Computed values

SrLaGe4(11-20) (P6/mmm), slab thickness = 8.7 Å
functional: LDA
surface energy: 0.7 J/m2

PdNiSi (P-62m), (10-10) surface, 10.6 Å film
functional: PBE
surface energy: 1.7 J/m2

PdPtF6(11-20) (R-3), slab thickness = 13.2 Å
functional: PBE
surface energy: 0.4 J/m2

AgHF2 (R-3m), (10-10) surface, 8.9 Å film
functional: r²SCAN
surface energy: 0.3 J/m2

alpha-HAlO2(0 1 0), slab thickness = 5.7 Å
functional: PBEsol
surface energy: 1.6 J/m2
lab value: HAlO2 (boehmite, Cmcm): mean surface energy 0.5 J/m² (surface enthalpy)

LaYO3 (lanthanum yttrium oxide) (P-3m1), (11-20) facet, slab thickness = 3.8 Å
functional: PBEsol
surface energy: 1.0 J/m2

δ-tungsten mononitride(11-20), slab thickness = 8.6 Å
functional: r2SCAN+rVV10
remark: doubtful: it includes the strain energy of another functional's geometry
surface energy: 2.3 J/m2

TaN (tantalum mononitride) (P63/mmc), (10-10) facet, slab thickness = 5.1 Å
functional: PET-OMat-S (machine-learned potential)
surface energy: 1.7 J/m2

NiCu2(1 1 0) (Fm-3m), slab thickness = 11.3 Å
functional: LDA
surface energy: 1.7 J/m2

M'-yttrium tantalate(0 1 0) (P2/c), slab thickness = 16.6 Å
functional: PBE
surface energy: 0.6 J/m2

beta-strontium disilicide(1 1 0), slab thickness = 6.3 Å
functional: PBE+D3
remark: doubtful: it includes the strain energy of another functional's geometry
surface energy: 0.9 J/m2

AlTaO4 (C2/m), (110) surface, 10.9 Å film
functional: PET-OMAD-S+D3(BJ) (machine-learned potential)
surface energy: 1.3 J/m2

rhombohedral Al4C3 (R-3m), (11-20) surface, 5.0 Å film
functional: PBE
remark: doubtful: it includes the strain energy of another functional's geometry
surface energy: 2.1 J/m2

CuAgBr2 (R3m), (11-20) surface, 8.1 Å film
functional: PBEsol
surface energy: 0.0 J/m2

KAg2SbTe4(1 0 0) (I-42m), slab thickness = 14.6 Å
functional: PBEsol
surface energy: 0.1 J/m2

HfPdSi(0 1 0) (Pnma), slab thickness = 3.9 Å
functional: PBEsol
remark: doubtful: it includes the strain energy of another functional's geometry
surface energy: 2.2 J/m2

ordered Hf0.5Zr0.5(11-20) (P-6m2), slab thickness = 9.5 Å
functional: PET-MAD-S 1.6 (machine-learned potential)
surface energy: 2.0 J/m2

PtCuAl3(11-20) (P3m1), slab thickness = 4.2 Å
functional: LDA
remark: doubtful: it includes the strain energy of another functional's geometry
surface energy: 1.6 J/m2

CuInPI(11-20) (R3m), slab thickness = 6.2 Å
functional: PBEsol
remark: doubtful: it includes the strain energy of another functional's geometry
surface energy: 0.5 J/m2

Li3Al2GaO6(0 1 0) (C2/m), slab thickness = 8.5 Å
functional: PBEsol
surface energy: 2.1 J/m2

La3Sc(1 0 0) (Imm2), slab thickness = 7.2 Å
functional: PET-OMat-S (machine-learned potential)
surface energy: 0.7 J/m2

CoNiAl2(0 1 0) (Pmc21), slab thickness = 9.8 Å
functional: PET-OMat-S (machine-learned potential)
surface energy: 1.8 J/m2

CeNi2B2C (cerium nickel borocarbide) (I4/mmm), (1 0 0) facet, slab thickness = 5.4 Å
functional: PBEsol
surface energy: 2.3 J/m2

TiCoSi(0 1 0) (Pnma), slab thickness = 3.7 Å
functional: PET-MAD-S 1.6 (machine-learned potential)
surface energy: 2.6 J/m2

ordered WSi0.5Ge1.5(0 1 0) (Amm2), slab thickness = 4.7 Å
functional: PBE
surface energy: 1.6 J/m2

ordered AlAs0.5Sb0.5(11-20) (P3m1), slab thickness = 10.4 Å
functional: r²SCAN
surface energy: 0.6 J/m2

PtPdGeSi(0 1 0) (P21/m), slab thickness = 3.6 Å
functional: LDA
remark: doubtful: it includes the strain energy of another functional's geometry
surface energy: 1.5 J/m2

ordered In0.4Al0.6As(11-20) (R3m), slab thickness = 6.2 Å
functional: PBEsol
surface energy: 0.7 J/m2

ordered Ga0.5Al0.5(0 1 0) (Cm), slab thickness = 4.5 Å
functional: MACE-MPA-0 (machine-learned potential)
surface energy: 0.7 J/m2

RhAl3(1 1 1) (Pm-3m), slab thickness = 6.7 Å
functional: PBEsol
surface energy: 0.9 J/m2

ordered Cd0.8Hg0.2S0.2Se0.8(11-20) (R3m), slab thickness = 8.6 Å
functional: Stillinger-Weber (force field)
surface energy: 0.7 J/m2

rock-salt CdS (Fm-3m), (001) surface, 8.1 Å film
functional: PBE
remark: doubtful: it includes the strain energy of another functional's geometry
surface energy: 0.2 J/m2